First-principles data

compound	space group	case	experiment	theory	remark	result
double perovskite Ba2YSbO6	-	+6.75% shear, axes [110] and [001]	-	HSE06	-	computed minimum direct band gap 5.684 eV; strain-induced change in total energy 16.01 meV/atom; shear stress 5.083 GPa
bcc Si	Im-3m	-	Si (Fd-3m): band gap = 1.12 eV (298 K)	OFR2	-	computed VBM–CBM gap 0.00 eV
tetragonal Sr2CaPBi	#123	-	-	HSE06	-	lattice parameter a 5.752 angstrom; c-axis lattice parameter 5.427 angstrom; density ρ 4.210 g/cm^3; mean NN distance 3.027 angstrom; shortest Ca–neighbor distance in the first coordination shell 2.713 angstrom; distance from calcium to the furthest atom in its first coordination sphere 2.713 angstrom
orthorhombic Mn3AlB4	#47	(001)-plane biaxial strain: -2%	-	PBEsol	-	strain-induced change in total energy 12.14 meV/atom; direction-averaged in-plane stress σ_ip (positive for tension) -11.88 GPa
orthorhombic TiMo3Se6Te2	#44	P = 2 GPa	-	r²SCAN+D3(BJ)	-	lattice parameter a 3.369 angstrom; lattice parameter b 25.54 angstrom; c-axis lattice parameter 5.876 angstrom; density ρ 6.993 g/cm^3; mean NN distance 2.552 angstrom; shortest Ti–neighbor distance in the first coordination shell 2.524 angstrom
hexagonal LaPt2Zn3	#191	-	-	PET-OMat-S (machine-learned potential)	-	bulk modulus B 104 GPa
trigonal In4NAs3	#156	-	-	GFN1-xTB (tight binding)	-	volume 24.8 Å^3/atom
ZrIrCo4	F-43m	+1.5% uniaxial strain along [001], other dimensions held	-	r2SCAN	-	density of states N(E) averaged over approximately E_F ± 0.2 eV 0.846 states/eV per atom; DOS spin polarization near E_F -44.51 %; maximum local spin moment 1.883 μ_B; orbital contribution to the magnetic moment of the most magnetic element 0.070 μ_B; strain-induced change in total energy 2.991 meV/atom; uniaxial stress (tension positive) 4.540 GPa
triclinic Pd2TeSeS2	#1	(001)-plane biaxial strain: -1%	-	r2SCAN	-	volume 23.0 Å^3/atom
trigonal Nb3MoAl2C2	#156	-	-	PET-OMat-S (machine-learned potential)	-	enthalpy of formation -0.45 eV per atom
rhombohedral CdAlBSnO6	#146	-	-	PBEsol	-	density ρ 5.348 g/cm^3; mean NN distance 1.681 angstrom; lattice parameter a 5.066 angstrom; c-axis lattice parameter 15.29 angstrom; average of the 6 shortest interatomic distances from the Cd site 2.337 angstrom
rhombohedral COTe	#160	uniaxial strain ε = +1% along [11-20]	-	r²SCAN+D3(BJ)	-	strain-induced change in total energy 0.068 meV/atom; uniaxial stress (tension positive) 0.079 GPa
orthorhombic Ni3HgAlGa	#47	(001)-plane biaxial strain: -1%	-	r2SCAN	-	volume 12.9 Å^3/atom
CoCu3Al6	P3m1	-0.5% uniaxial strain along [1-100]	-	r2SCAN	-	density of states N(E) averaged over approximately E_F ± 0.2 eV 0.173 states/eV per atom; strain-induced change in total energy 0.249 meV/atom; uniaxial stress (tension positive) -1.065 GPa
orthorhombic HfO2	#31	+1.12% shear, axes [100] and [010]	-	LDA	doubtful	directionally averaged hole effective mass (harmonic mean) 3.299 m_e
rhombohedral Cs3MoO3H3	#146	-	-	PET-MAD-S 1.6+D3(BJ) (machine-learned potential)	-	lowest optical phonon frequency at Γ (imaginary shown as negative) 59.80 1/cm